DFT results

reaction Ta(N(CH3)2)5(g) + 2 SiH3CH3(g) → TaSi2(s) + 5 HCN(g) + 9/2 H2(g) + 7 CH4(g)
functional: ωB97M-V with measured sublimation enthalpies and rev-vdW-DF2's formation energy of the solid
remark: this method missed its lab check
ΔH_rxn(298 K): 3.25 eV

solute C10H16N2O8 in liquid H2O, singlet, protonated at amine N ×2 and carboxyl O ×2; ligand, in any protonation state: ethylenediaminetetraacetate
functional: ωB97M-V/SMD//B3LYP-D4 with no outer waters
intrinsic atomic orbital (IAO) charge of the most negative donor atom: -0.73 e
intrinsic atomic orbital (IAO) charge of the most positive hydrogen: 0.439 e

a-In–Ga–Zn–O with cation ratio In:Ga:Zn = 3:1:1, O atom (bonded to 2 In and 1 Ga; to 3 In and 1 Ga without the defect; 3.34 Å from the defect) at an O vacancy (charge +2; the missing O was bonded to 2 In and 1 Ga; nearest metals Ga at 1.9 Å, In at 2.2 Å, In at 2.2 Å, In at 3.4 Å and In at 3.8 Å)
functional: LAK on r²SCAN geometries
remark: such values missed their lab check; a learned potential made the glass; includes a lasting rearrangement of the glass
¹⁷O quadrupolar coupling constant C_Q: -2.49 MHz

Mo in place of one Cu atom 3.6 Å below the Cu(100) surface
functional: rev-vdW-DF2
remark: this method missed its lab check on pure metals
formation energy of substitutional Mo on the Cu site (referenced to the elemental solids): 1.81 eV
energy change on moving the impurity to this site from an equivalent site 5.4 Å below the surface: 0.11 eV

free pair of neutral sodium and gallium atoms, zero of energy at infinitely separated atoms, lowest electronic state obtained
functional: scalar-relativistic CCSD(T)
remark: not checked against measurements
interatomic potential energy U(r) at r = 1 Å: 54.81 eV
interatomic potential energy U(r) at r = 1.1 Å: 34.92 eV
interatomic potential energy U(r) at r = 1.2 Å: 23.08 eV
interatomic potential energy U(r) at r = 1.3 Å: 15.79 eV
interatomic potential energy U(r) at r = 1.4 Å: 11.10 eV
interatomic potential energy U(r) at r = 1.5 Å: 7.962 eV

substitutional W on an Ga site with added H near the amorphous Al2O3/amorphous InGa3Zn2O8 interface, distance from interface 1 into the amorphous InGa3Zn2O8: 0.6 Å
functional: HISS
remark: one site in one model; shallow levels aren't counted; the passivant doesn't stay bonded at the defect; includes a wider rearrangement of the stack
charge state stable throughout the band gap of amorphous InGa3Zn2O8: 4 e

wurtzite Al0.75Sc0.25N with Mg on 2.08% of the cation sites and Hf on 2.08% of the cation sites, stress-free, one quasi-random Al34Sc12HfMgN48 cell
functional: DFT-HSE06
longitudinal sound velocity v33^D: 9.00 km/s

RuAl (CsCl prototype), Σ5 (210)[001] symmetric tilt GB, Si on Al site, substituted for Al where the boundary is most open, one solute atom per 1.19 nm² of grain boundary
functional: DFT-r2SCAN
remark: not checked against measurements
solute segregation energy, referenced to a substitutional site in bulk RuAl (negative values favour segregation): 0.61 eV

C2H4 adsorbed on the bare (111) facet of Rh, molecular adsorption, coverage 1.01 nm⁻²
functional: r²SCAN+rVV10
remark: this method missed its lab check
adsorbate binding energy Eb (more negative = stronger binding): -1.49 eV

In-Ga-O in the amorphous phase (In:Ga at. ratio 1:1), O atom (neighbours Ga at 1.95 Å (which has 3 O), In at 2.23 Å (6 O), In at 2.23 Å (6 O), In at 2.37 Å (6 O); 2.6 Å from the defect) at an O vacancy (charge 0; the missing O was bonded to 1 In and 2 Ga; nearest metals Ga at 1.7 Å, Ga at 1.7 Å, In at 2.5 Å, In at 2.9 Å and Ga at 3.2 Å), broadening = 1 eV, energy calibrated to expt. ZnO peak
functional: LAK with a full core hole on r²SCAN geometries
remark: such values missed their lab check; a learned potential made the glass
leading-edge position of the O K-edge XAS at σ_abs = 0.25 Mb: 531.65 eV
E_centroid (O K-edge XAS, 528–548 eV): 537.92 eV
O K-edge XANES peak energy (peak 1 of 2): 532.8 eV
O K-edge photoabsorption peak location (no. 2 of 2): 539.1 eV

monoclinic InGaZnO4 (P2/m), substitutional aluminum impurity at the zinc site complexed with the zinc vacancy, Ga/Zn order: rows, net charge: 0, spin: 1/2, symmetry: ~C1
functional: r²SCAN on HSE06 geometries
remark: this charge is never the stable one
total spin-up minus spin-down population of the Al atoms: 0.00 electrons
total spin-up minus spin-down population of the Ga atoms: -0.02 electrons
total spin-up minus spin-down population of the In atoms: 0.00 electrons
total spin-up minus spin-down population of the O atoms: 1.00 electrons
total spin-up minus spin-down population of the Zn atoms: 0.02 electrons

c-Si, zinc substitutional complexed with fluorine at an interstitial site, charge +1, spin 1, about Cs symmetry, nucleus: Si with 4 Si at 2.36 to 2.37 Å, 3.69 Å from the atom with the most spin, mean of 6 alike
functional: PBEsol on HSE06 geometries
remark: the ground state is unsure; not fully relaxed; sensitive to the k-mesh; the isotropic part lacks core polarization
²⁹Si isotropic hyperfine coupling constant: -2.99 MHz
axial component b of the ²⁹Si hyperfine tensor (A∥ = a + 2b): -1.50 MHz

Fe_S defect in a free-standing 2H-MoS2 monolayer
functional: DFT-HSE06
remark: the spin is unsure; such sites, shapes and spins missed their lab check
μ_spin, net, at charge 0: 4 μ_B

sapphire (Al2O3), substitutional copper impurity at the aluminum site, defect charge -2, Cu in a relaxed off-site position, scattering by free carriers excluded, 1e20 defects per cm³
functional: PBEsol (partly with r²SCAN force constants) + T-matrix and Boltzmann transport
remark: the same calculation in r2SCAN missed its lab check on dopants that give free carriers; the defect's scattering is probably a little low
mode-averaged phonon-defect scattering rate at 2 THz with only the interatomic force constants (IFCs) perturbed: 0.91 ns⁻¹
mode-averaged phonon-defect scattering rate at 3 THz with only the interatomic force constants (IFCs) perturbed: 5.4 ns⁻¹
mode-averaged phonon-defect scattering rate at 4 THz with only the interatomic force constants (IFCs) perturbed: 100 ns⁻¹
mode-averaged phonon-defect scattering rate at 6 THz with only the interatomic force constants (IFCs) perturbed: 160 ns⁻¹
mode-averaged phonon-defect scattering rate at 8 THz with only the interatomic force constants (IFCs) perturbed: 150 ns⁻¹
mode-averaged phonon-defect scattering rate at 12 THz with only the interatomic force constants (IFCs) perturbed: 180 ns⁻¹

gas-phase Rh(CH2CHCH2)(CO)2···Si2H6 adduct formed prior to ligand exchange to RhH(CO)2 and CH2CHCH2SiH2SiH3, multiplicity = 1
functional: ωB97X-D3(BJ)
Si–C separation for the bond created by the reaction: 3.09 Å
Mayer bond order of the Si–C bond formed in the reaction: 0.12

Ru lattice self-diffusion
functional: rev-vdW-DF2
remark: the same calculation in r2SCAN missed its lab check
Ru monovacancy formation energy: 2.95 eV
energy of formation of a Ru self-interstitial: 8.62 eV

Sc in place of one Mo atom 2.1 Å below the Mo(110) surface
functional: BEEF-vdW on rescaled rev-vdW-DF2 geometries
remark: the same calculation in rev-vdW-DF2 missed its lab check on pure metals
formation energy of substitutional Sc on the Mo site (referenced to the elemental solids): -0.12 eV
energy change on moving the impurity to this site from an equivalent site 4.4 Å below the surface: 0.08 eV

a-In–Ga–Zn–O with cation ratio In:Ga:Zn = 2:1:1, O atom (bonded to 2 In and 1 Ga; 3.24 Å from the defect) at interstitial H (charge -1; as H on metal; nearest metals Ga at 1.6 Å, Zn at 2.4 Å, In at 2.7 Å, In at 3.3 Å and In at 3.3 Å)
functional: DFT-r2SCAN
remark: such values missed their lab check; a learned potential made the glass; usually not the lowest form at this charge
¹⁷O quadrupolar coupling constant C_Q: 4.89 MHz
electric field gradient asymmetry parameter: 0.34

freestanding (101)-oriented ZrO2 thin film 8 cation layers thick, cut from the ferroelectric orthorhombic Pca2_1 phase, polar axis: c, biaxial strain: -1.5%, adsorbates per 36 Å² cell: 1 OH⁻ (positive face) + 1 H⁺ (negative face)
functional: r²SCAN+rVV10
remark: not checked against measurements; rough, as the bare film leaves this phase
ΔE per surface charge pair added by H2O uptake, vs. the bare slab (negative if favorable): -3.126 eV

SiGe (F-43m) with Bi on 0.926% of the Ge sites (2.2×10²⁰ cm⁻³), ordered alloy, periodic array of neutral dopants, at the undoped r2SCAN lattice, no spin-orbit coupling
functional: TASK on r²SCAN geometries
remark: the same calculation in HSE06 missed its lab check
Drude effective mass of the dopant-free host with as many conduction electrons, modelled with rigid bands: 0.306 m_0
bare plasma frequency ωp of the pristine host under rigid-band n-type doping to the same carrier density: 0.988 eV

In-Zn-O in the amorphous phase (In:Zn at. ratio 1:1), O atom (bonded to 1 In and 3 Zn at 1.91 to 2.32 Å), defect-free quenched configuration #1
functional: r²SCAN with semicore states
remark: such values missed their lab check; a learned potential made the glass
¹⁷O quadrupolar coupling constant C_Q: 3.48 MHz

GaF3 (01-12) with one GaF3 unit added, reaction Ga(acac)* + F* + Hacac(g) → Ga(acac)2* + HF(g) at the added Ga atom (originally bonded to 6 F), simulation cell with a 2.01 nm² cross-section parallel to the surface
functional: RPBE//r²SCAN+rVV10
remark: not checked against measurements; a state may be metastable
reaction energy for uptake of the ligand: -0.63 eV

Ca/Si co-doped zinc-blende GaN (25% Ca and 25% Si, as fractions of cation sites), stress-free, Ga24Ca12Si12N48 SQS supercell, one configuration
functional: DFT-r2SCAN
remark: the same calculation in HSE06 missed its lab check
theoretical energy band gap (counting any defect levels): 1.45 eV

Br⁺ fragment ion production via e⁻ + GeH3Br → GeH3 + Br⁺ + 2e⁻ in the gas phase
functional: PBE0-D3(BJ)//ωB97X-D3(BJ)
remark: not checked against measurements
thermodynamic threshold energy at 0 K: 15.25 eV